crystal & symmetry & case & functional & shortest Na–P separation, defect charge +1 [angstrom] & distance of the Na atom from the lattice site, charge +1 [angstrom] & shortest Na–P separation, defect charge 0 [angstrom] & distance of the Na atom from the lattice site, charge 0 [angstrom] & shortest Na–P separation, defect charge -1 [angstrom] & distance of the Na atom from the lattice site, charge -1 [angstrom] \\
\hline
tetragonal InAlP2 & P-4m2 & Na_In & HSE06 & 2.71 & 0.62 & 2.65 & 0.23 & 2.62 & 0.04 \\